Computed values

monoclinic ZrO2 (P21/c), Al on Zr's site next to C on O's site, charge +3, on the O site with 3 Zr at 2.05 to 2.16 Å, atom: Al with 4 O at 1.81 to 1.91 Å and 1 C at 1.94 Å, part of the defect
functional: r2SCAN
Bader charge of Al (ground state): 2.46 e

H-Si(110) surface with each top Si atom singly terminated, etch step (*Si)SiCl3 → *SiCl + SiCl2(g) (SiCl2 leaving; once the site has reacted with 2 HCl), 1.25 nm² supercell
functional: HSE06-D3(BJ)//r2SCAN+rVV10 with a CCSD(T) cluster correction
remark: r2SCAN+rVV10 missed its lab check on desorption; may include the relief of strain in an etched pit; other bonds change too
reaction energy (to the separated products): -0.46 eV
desorption energy of the gaseous product: 0.45 eV

WC (P-6m2), freestanding 1.28-nm-thick (0001)-oriented thin film, 9-atomic-layer slab, W termination on both surfaces, ordered Cl overlayer adsorbed on the upper one at a coverage of 6.8 atoms/nm², 300 K, current ∥ [11-20]
functional: RPBE on rescaled r2SCAN geometries
remark: not checked against measurements; the adsorbed atoms are so close that they probably repel and overlap
ballistic conductance per width (Fermi level shifted by -0.2 eV): 5.48 G₀/nm
ballistic conductance per width (Fermi level shifted by -0.1 eV): 5.52 G₀/nm
ballistic conductance per width (Fermi level shifted by +0.1 eV): 5.76 G₀/nm
ballistic conductance per width (Fermi level shifted by +0.2 eV): 6.32 G₀/nm

amorphous In-Zn oxide (In:Zn = 1:1), O atom (bonded to 2 In and 2 Zn; 3.14 Å from the defect) at an O vacancy with one H 2.2 Å away (charge -1; as H on metal; the missing O was bonded to 2 In and 1 Zn; the metals nearest to the vacant site are Zn at 1.7 Å, In at 1.7 Å, In at 1.9 Å, Zn at 3.1 Å and Zn at 3.5 Å)
functional: r2SCAN
remark: such values missed their lab check; a learned potential made the glass; it may ionize in a larger cell; metals trap two of the electrons, and in HSE06 such forms are almost never as stable as charge +1
quadrupole coupling C_Q of ¹⁷O: -3.04 MHz
field-gradient asymmetry η: 0.69